Calculated properties

| crystal | symmetry | functional | result |
|---|---|---|---|
| hexagonal Y6FeSn2 | P-62m | r2SCAN meta-GGA | μ_Fe -2.93 μ_B; μ_Sn -0.03 μ_B |
| tetragonal SrMg4Sn3 | P4/mmm | r2SCAN meta-GGA | mean Bader basin volume V_Bader of Sr 22.4 Å3; mean Bader basin volume V_Bader of Mg 8.2 Å3; mean Bader basin volume V_Bader of Sn 54.3 Å3 |
| Tl2PaI4Br2 | C2/m | r2SCAN+rVV10 | NN Pa–Br separation 2.77 Å; NN Pa–I separation 3.03 Å; NN Tl–Br separation 3.39 Å |
| tetragonal Cs3AmF8 | I4/mmm | r2SCAN meta-GGA | electron mass m* in the basal (ab) plane 30 m₀ |
| Ca2AgCoN2 | Pmmm | HSE06 hybrid DFT | calculated lowest direct bandgap 1.05 eV |
| trigonal Rb3NaMn2Br9 | P-3m1 | HSE06 hybrid DFT | calculated E_g 0.0 eV |
| orthorhombic Mg2Cu2Au3 | Cmmm | r2SCAN meta-GGA | unscreened free-electron (Drude) plasma energy 7.68 eV; minimum unscreened plasma energy over polarizations 7.01 eV; −ε_1/ε_2 at 633 nm 1.5; solar energy absorption of an opaque layer 20 %; visible light transmission (VLT) through a 10 nm film 33 %; hyperbolic spectral bandwidth Δ(ħω) 0.00 eV |
| Ir5Zn | P4/mmm | r2SCAN meta-GGA | formation enthalpy 0.0 eV per atom |